Simulation summary

According to DFT (r2SCAN), rhombohedral La11Ru3C18 [R-3] has an occupation n_5d per La atom of 1.8, a normalized first moment of the occupied La 5d projected density of states about EF of -3.35 eV, an occupation n_4f per La atom of 0.2, a normalized first moment of the occupied La 4f projected density of states about EF of -2.57 eV, an occupation n_4d per Ru atom of 7.0 and a normalized first moment of the occupied Ru 4d projected density of states about EF of -3.59 eV.
According to DFT (r2SCAN), hexagonal Nb2V3Ir [P63/mmc] has an occupation n_4d per Nb atom of 4.2, a normalized first moment of the occupied Nb 4d projected density of states about EF of -2.13 eV, an occupation n_3d per V atom of 3.9, a normalized first moment of the occupied V 3d projected density of states about EF of -1.76 eV, an occupation n_5d per Ir atom of 7.8 and a normalized first moment of the occupied Ir 5d projected density of states about EF of -3.96 eV.